Crystal & Case & Theory & Remark & Result \\
\hline
(Ba, Ta)-codoped t-Hf$_{0.5}$Zr$_{0.5}$O$_2$ (P42/nmc) with dopants on 3.12% and 6.25% of cation sites, respectively & stress-free, one quasi-random Zr15Hf14Ta2BaO64 cell & r²SCAN+rVV10 & the tetragonal cell is distorted, and is tetragonal only on average & effective coordination number of Ta 5.3; d$_{mean}$(Ta), bond length 1.961 Å; effective coordination number of Hf 6.4; d$_{mean}$(Hf), bond length 2.127 Å; effective coordination number of Zr 6.4; d$_{mean}$(Zr), bond length 2.144 Å \\
KTaO$_3$ crystallized in a perovskite lattice & (111) film at +2% biaxial strain, space group Cm & r²SCAN+rVV10 & not checked against measurements & effective coordination number of Ta 5.9; maximum tantalum offset with respect to its site in the ideal structure 0.08 Å; maximum oxygen offset with respect to its site in the ideal structure 0.00 Å \\